Computed values

Calculations on TiRu<sub>3</sub>Al<sub>2</sub> (Cmmm) with optB88-vdW yield an average DOS within approximately ±0.4 eV of the Fermi level of 0.694 states/eV per atom.